{"formula": "monoclinic Si3Ge2Sn", "sg": "Cm", "xc": "BLYP", "m_h* (harmonic average over directions) [m_e]": 0.124}
{"formula": "monoclinic MoWVReTe8", "sg": "Cm", "xc": "r2SCAN+rVV10", "m_h* (harmonic average over directions) [m_e]": 1.724, "mixing enthalpy with respect to Imm2 Mo2VReTe8 and Imm2 W2VReTe8 [meV per atom]": -0.766}